First-principles data

Within DFT (r2SCAN), an In atom (with a share of the trapped electrons; neighbours O at 2.07, 2.28, 2.29 and 2.37 Å; nearest metal Zn at 2.73 Å; 2.83 Å from the defect) at interstitial H (charge -1; as a hydroxyl; nearest metals Zn at 2.4 Å, Ga at 2.4 Å, Ga at 2.5 Å, Ga at 2.6 Å and In at 2.7 Å) in low-density a-InGaZnO4 (ρ = 5.53 g/cm³) (remark: not checked against measurements; a learned potential made the glass; metals trap two of the electrons, and in HSE06 such forms are almost never as stable as charge +1; includes a lasting rearrangement of the glass; without the cell's charged background, about 0.2 eV higher per unit of positive charge; with the core hole its sign may differ) is found to have an initial-state contribution to the In 1s binding energy shift from the average over In atoms in the defect-free film of 0.34 eV and an In 1s BE shift (initial state only, same atom, defective minus pristine) of 0.33 eV.